Calculated properties

α-cristobalite SiO2(101) with 4.9 single silanols per nm², reaction O-WF5* + NH3 → O-WF4(NH2)* + HF (co-reactant's ligand exchange; following O-H* + WF6 → O-WF5* + HF; the grafted W is bonded to one O of the surface), 1.63 nm² cell by r2SCAN+rVV10 (remark: this method missed its lab check on barriers; a higher saddle may lie on the way; a lower path may exist) → barrier height referenced to the adsorbed state 1.15 eV, transition-state energy relative to the separated reactants 0.30 eV, reverse barrier from an intermediate 0.52 eV
clean Si(001)-(2×1) under +1.5% biaxial strain, reaction AsH3(g) → AsH2* + H* (dissociative adsorption) at the two atoms of one dimer (bare Si and bare Si), 2.44 nm² slab cell by HSE06-D3(BJ)//r2SCAN+rVV10 (remark: r2SCAN+rVV10 missed its lab check on barriers) → barrier height referenced to the adsorbed state 0.61 eV, transition-state energy relative to the separated reactants -0.57 eV, ΔE‡_rev 2.05 eV